1. Sr2PdCu (R3m): DFT-PBEsol cell volume per atom 31.1 A^3/atom
2. ordered Cd₀.₅Hg₀.₅Se (P3m1): Stillinger-Weber (force field) cell volume per atom 27.9 A^3/atom